formula & space group & system & measured & functional & remark & result \\
\hline
CoAg2Cu & P-6m2 & - & - & EAM (force field) & - & single-crystal elastic constant C44 32.25 GPa; ν (Hill average) 0.364; longitudinal wave speed c$_{L}$ in a polycrystal 4.344 km s⁻¹; transverse acoustic velocity v$_{T}$ in polycrystalline form 2.008 km s⁻¹; Debye characteristic temperature from elastic data 275.7 K \\
trigonal AlBNP & P3m1, no. 156 & - & - & PET-OMat-S (machine-learned potential) & - & single-crystal elastic constant C44 65.00 GPa; ν (Hill average) 0.228; longitudinal wave speed c$_{L}$ in a polycrystal 9.940 km s⁻¹; transverse acoustic velocity v$_{T}$ in polycrystalline form 5.898 km s⁻¹; Debye characteristic temperature from elastic data 857.9 K \\
rhombohedral ordered AlP$_{0.5}$As$_{0.5}$ & R3m, no. 160 & with the lattice vectors of Ga$_{2}$PAs & - & MACE-MPA-0+D3(BJ) (machine-learned potential) & - & single-crystal elastic constant C44 34.37 GPa; ν (Hill average) 0.319; longitudinal wave speed c$_{L}$ in a polycrystal 6.853 km s⁻¹; transverse acoustic velocity v$_{T}$ in polycrystalline form 3.532 km s⁻¹; Debye characteristic temperature from elastic data 423.4 K \\
trigonal LiAu$_{2}$ & P$\bar{3}$m1, no. 164 & - & - & PET-OMat-S (machine-learned potential) & - & single-crystal elastic constant C44 14.07 GPa; ν (Hill average) 0.409; longitudinal wave speed c$_{L}$ in a polycrystal 2.884 km s⁻¹; transverse acoustic velocity v$_{T}$ in polycrystalline form 1.134 km s⁻¹; Debye characteristic temperature from elastic data 150.3 K \\
trigonal MgCoO$_{2}$ & P3m1, no. 156 & - & - & rigid-ion Morse (force field) & not the ground state & single-crystal elastic constant C44 40.00 GPa; ν (Hill average) 0.377; longitudinal wave speed c$_{L}$ in a polycrystal 6.327 km s⁻¹; transverse acoustic velocity v$_{T}$ in polycrystalline form 2.810 km s⁻¹; Debye characteristic temperature from elastic data 412.1 K \\
Hf & Fm-3m & - & - & DFT-PBEsol & - & single-crystal elastic constant C44 68.06 GPa \\
Cu2PtNi & R3m & - & - & EAM (force field) & - & single-crystal elastic constant C44 43.47 GPa; ν (Hill average) 0.349; longitudinal wave speed c$_{L}$ in a polycrystal 3.981 km s⁻¹; transverse acoustic velocity v$_{T}$ in polycrystalline form 1.918 km s⁻¹; Debye characteristic temperature from elastic data 278.9 K \\
hexagonal NbMoN$_{2}$ & P$\bar{6}$m2, no. 187 & - & - & PET-OMat-S (machine-learned potential) & - & single-crystal elastic constant C44 241.7 GPa; ν (Hill average) 0.248; longitudinal wave speed c$_{L}$ in a polycrystal 8.203 km s⁻¹; transverse acoustic velocity v$_{T}$ in polycrystalline form 4.749 km s⁻¹; Debye characteristic temperature from elastic data 714.8 K \\
AgInCl2 & R-3m & - & - & PET-MAD-S 1.6 (machine-learned potential) & - & single-crystal elastic constant C44 10.38 GPa; ν (Hill average) 0.431; longitudinal wave speed c$_{L}$ in a polycrystal 2.880 km s⁻¹; transverse acoustic velocity v$_{T}$ in polycrystalline form 1.005 km s⁻¹; Debye characteristic temperature from elastic data 114.9 K \\
trigonal ordered SbTe$_{0.5}$Se$_{0.5}$ & P3m1, no. 156 & with the lattice vectors of Bi$_{2}$TeSe & - & PBE+D3(BJ) & - & single-crystal elastic constant C44 19.82 GPa \\
fluorite-type AuIn$_{2}$ & - & - & Debye temperature = 187 K (CaF2 type, calorimetric, extrapolated to 0 K) & DFT-PBEsol & - & single-crystal elastic constant C44 25.06 GPa; ν (Hill average) 0.357; longitudinal wave speed c$_{L}$ in a polycrystal 3.141 km s⁻¹; transverse acoustic velocity v$_{T}$ in polycrystalline form 1.480 km s⁻¹; Debye characteristic temperature from elastic data 173.7 K \\
Ba2InPO6 & P4/mmm & - & - & PET-OMat-S (machine-learned potential) & - & single-crystal elastic constant C44 65.30 GPa \\
rhombohedral Sc$_{2}$AlN$_{3}$ & R3, no. 146 & - & - & PET-OMat-S+D3(BJ) (machine-learned potential) & - & single-crystal elastic constant C44 127.3 GPa; ν (Hill average) 0.320; longitudinal wave speed c$_{L}$ in a polycrystal 8.073 km s⁻¹; transverse acoustic velocity v$_{T}$ in polycrystalline form 4.153 km s⁻¹; Debye characteristic temperature from elastic data 600.6 K \\
Ga2AlP2As & P3m1 & - & - & GFN1-xTB (tight binding) & - & single-crystal elastic constant C44 27.42 GPa \\
Al$_{12}$MoTaTi$_2$ & P4/mmm & - & - & PET-OMat-S (machine-learned potential) & - & single-crystal elastic constant C44 90.41 GPa; ν (Hill average) 0.212; longitudinal wave speed c$_{L}$ in a polycrystal 6.978 km s⁻¹; transverse acoustic velocity v$_{T}$ in polycrystalline form 4.217 km s⁻¹; Debye characteristic temperature from elastic data 554.9 K \\
trigonal ordered In$_{0.25}$Ga$_{0.75}$Te & P3m1, no. 156 & - & - & PET-MAD-S 1.6+D3(BJ) (machine-learned potential) & - & single-crystal elastic constant C44 10.43 GPa; ν (Hill average) 0.246 \\